[DFT-HSE06] (110) Zn₂SeTe surface (space group #122), 10.4 Å film: VBM depth below vacuum = 5.99 eV
[r2SCAN+rVV10] (001) KHgS surface (space group #12), 21.3 Å film: VBM depth below vacuum = 3.22 eV
[TM] (110) Cs₂Al₂P₂S surface (space group #12), 11.2 Å film: VBM depth below vacuum = 3.18 eV
[WC] (100) Bi₂O₂Se surface (space group #15), 16.5 Å film: VBM depth below vacuum = 4.50 eV [experiment: Bi2O2Se (I4/mmm): ionisation energy = 5.1 eV (n-type, valence band level)]